{"formula": "MoS2 (4 ML, layer sequence AbA BcB CbC BcB)", "case": "stacking written from the bottom layer up, anion sites capitalized", "xc": "optB86b-vdW", "remark": "not checked against measurements", "lattice constant set equal to that of the freestanding monolayer [Å]": 3.161, "interlayer binding energy per van der Waals gap [meV Å⁻²]": 25.30, "dipole potential step (upper vacuum relative to lower vacuum) [mV]": -59.2, "out-of-plane 2D polarization (positive upward) [pC/m]": -0.524}